r²SCAN gives Au2InGa (P21/m) (remark: metallic, and in good metals electrons carry most of the heat) a B/G of 3.51, a longitudinal speed of sound of 3.19 km/s, a transverse sound velocity of 1.45 km/s, an average elastic wave velocity v_m of 1.64 km/s, a Θ_D of 181 K and a minimum lattice thermal conductivity of 0.47 W/(m·K). r²SCAN gives cubic Na3AlP3O9N (P213, cubic) a B/G of 1.64, a longitudinal speed of sound of 6.37 km/s, a transverse sound velocity of 3.69 km/s, an average elastic wave velocity v_m of 4.10 km/s, a Θ_D of 537 K and a minimum lattice thermal conductivity of 1.5 W/(m·K). r²SCAN predicts that tetragonal Mn2Ni9Ga (P4/mmm, tetragonal) (remark: metallic, and in good metals electrons carry most of the heat) has a B/G of 2.02, a longitudinal speed of sound of 6.02 km/s, a transverse sound velocity of 3.29 km/s, an average elastic wave velocity v_m of 3.67 km/s, a Θ_D of 489 K and a minimum lattice thermal conductivity of 1.4 W/(m·K). r²SCAN+U gives monoclinic NiP2O7 (P21, monoclinic) a B/G of 1.61, a longitudinal speed of sound of 6.88 km/s, a transverse sound velocity of 4.01 km/s, an average elastic wave velocity v_m of 4.45 km/s, a Θ_D of 589 K and a minimum lattice thermal conductivity of 1.6 W/(m·K).